Computed values

crystal  space group  case  theory  remark  E_surf [J m-2]
Pr₂HoSi₂ (210) surface  P4/mbm, No. 127  -  r2SCAN  -  1.24
Mg5NbRh6  P-3m1  (01-14) surface  r2SCAN  -  1.87
Sr₄FeO₆ (010) surface  C2/c, No. 15  -  r2SCAN  -  0.74
Sr₃NiZn₂ (001) surface  Pnma, No. 62  spin-paired calculation  r²SCAN+rVV10  -  0.69
SiAs₄Se₈ (100) surface  F4̄3m, No. 216  -  r²SCAN+rVV10  -  0.26
Ce₃Al₄Si₆ (0001) surface  P3̄m1, No. 164  -  r2SCAN  -  0.89
CaBi₂O₄ (001) surface  C2/m, No. 12  -  r2SCAN  -  0.26
sillenite-type Bi₁₂GaO₂₀ (111) surface  -  -  r2SCAN  -  0.58
Ca₂PO₃N (013) surface  Pnma, No. 62  -  r²SCAN+rVV10  -  1.28
HfVTc (112) surface  Imma, No. 74  -  r2SCAN  -  2.91
La₃Ag₃Bi₄ (310) surface  I4̄3d, No. 220  -  r2SCAN  may be polar  0.86
NaSiP  P63mc  (10-11) surface  r²SCAN+rVV10  may be polar  0.91